First-principles data

Y2Ni4CuGa3 (P-4m2) by r2SCAN → ε<sub>2</sub>^inter(0.5 eV) 91, ε<sub>2</sub>^inter(0.75 eV) 59, ε<sub>2</sub>^inter(1 eV) 37, ε<sub>2</sub>^inter(1.25 eV) 25, ε<sub>2</sub>^inter(1.5 eV) 18, ε<sub>2</sub>^inter(2 eV) 16
Y<sub>2</sub>Pd<sub>3</sub>Ag<sub>2</sub> (#12) by r2SCAN → ε<sub>2</sub>^inter(3 eV) 11, ε<sub>2</sub>^inter(5 eV) 8.5
PdAl<sub>6</sub> (#63) by r2SCAN → ε<sub>2</sub>^inter(3 eV) 13, ε<sub>2</sub>^inter(5 eV) 3.9
Rb<sub>2</sub>YZn<sub>3</sub>F<sub>12</sub> (#166) by r2SCAN → ε<sub>2</sub>^inter(0.5 eV) 12, ε<sub>2</sub>^inter(0.75 eV) 1.4, ε<sub>2</sub>^inter(1 eV) 0.32, ε<sub>2</sub>^inter(1.25 eV) 0.21, ε<sub>2</sub>^inter(1.5 eV) 0.15, ε<sub>2</sub>^inter(2 eV) 0.36
BaGaSn (P-6m2) by r2SCAN → ε<sub>2</sub>^inter(3 eV) 14, ε<sub>2</sub>^inter(5 eV) 7.0
Zr<sub>7</sub>Co<sub>2</sub>Pt<sub>2</sub> (#44) by r2SCAN → ε<sub>2</sub>^inter(0.5 eV) 100, ε<sub>2</sub>^inter(0.75 eV) 60, ε<sub>2</sub>^inter(1 eV) 44, ε<sub>2</sub>^inter(1.25 eV) 37, ε<sub>2</sub>^inter(1.5 eV) 30, ε<sub>2</sub>^inter(2 eV) 22
Sc<sub>3</sub>Zr<sub>2</sub>Zn<sub>3</sub> (#71) by r2SCAN → ε<sub>2</sub>^inter(0.5 eV) 61, ε<sub>2</sub>^inter(0.75 eV) 41, ε<sub>2</sub>^inter(1 eV) 31, ε<sub>2</sub>^inter(1.25 eV) 28, ε<sub>2</sub>^inter(1.5 eV) 23, ε<sub>2</sub>^inter(2 eV) 21
SrAg<sub>2</sub>Al (#166) by r2SCAN → ε<sub>2</sub>^inter(3 eV) 3.4, ε<sub>2</sub>^inter(5 eV) 3.1